First-principles data

[r²SCAN] TiV5CrMo (space group Immm): volume = 13.7 Å³ per atom
[PBEsol] As2PdY (space group P4/nmm, tetragonal): volume = 18.9 Å³ per atom
[PBEsol] AgBiBr2Cs2I4 (space group I4/mmm, tetragonal): volume = 40.0 Å³ per atom
[r²SCAN] CaIrNiP2 (space group I-4m2, tetragonal): volume = 15.1 Å³ per atom
[r²SCAN] Al12V (space group Im-3, cubic): volume = 16.4 Å³ per atom
[PBEsol] AlCo5Ni6 (space group Immm, orthorhombic): volume = 10.6 Å³ per atom
[optB88-vdW] half-Heusler AsHfRh: volume = 19.0 Å³ per atom
[r²SCAN] ordered K1.25Na0.75O (space group Imm2, orthorhombic): volume = 21.5 Å³ per atom
[r²SCAN] ordered InP0.25As0.75 (space group R-3m, rhombohedral): volume = 22.4 Å³ per atom
[SevenNet-0 (machine-learned potential)] CoRh3Ru4 (space group P2/m, monoclinic): volume = 13.7 Å³ per atom
[PBEsol] BiInTe (space group Pnma, orthorhombic): volume = 33.2 Å³ per atom
[PBEsol] Cu3Pt (space group P6_3/mmc, hexagonal): volume = 12.3 Å³ per atom
[PBEsol] Co3Nb (space group R-3m, rhombohedral): volume = 11.5 Å³ per atom
[r²SCAN] AlNi7 (space group I4/mmm, tetragonal): volume = 10.8 Å³ per atom
[PET-OMAD-S (machine-learned potential)] Ag2GeLaSn (space group I4mm, tetragonal): volume = 22.0 Å³ per atom
[PBEsol] Pt5ScSi (space group P4/mmm, tetragonal): volume = 15.4 Å³ per atom